Simulation summary

crystal; system; functional; remark; result
wurtzite Al0.75Y0.25N(0001) capacitor with Hf(0001) electrodes under short-circuit boundary conditions; 8 cation layers thick, ordered alloy with zigzag minority-cation chains, hcp Hf strained to match the film, single domain; PBEsol on r²SCAN+rVV10 geometries; "the same calculation in r2SCAN+rVV10 missed its lab check; the electrode is strained by up to 5.0%; an interface reacted; a band edge may be pinned at the Fermi level; includes any change in the interface's bonding"; n-type Schottky barrier for P away from the electrode relative to P toward it -0.54 eV
the aqueous oxidation of the Ga-P bond of GaCl2(H2O)-PH2 (a cluster model of GaP) by H2O2; 3 further explicit waters, etchant at 1 mol/L, multistep oxidation; r²SCAN-D4/SMD//B3LYP-D4; "this method missed its lab check; the change with temperature is unreliable; B3LYP-D4 and ωB97M-V disagree, so the saddle may be misplaced; the metal has fewer neighbors than in many solids, so may react far more easily than its film; the metal may hold too few waters; ωB97M-V's barriers on metals are below measured ones"; per-bond log10 TST rate (rate in s⁻¹) for 1 M etchant at T = 80 °C 5.0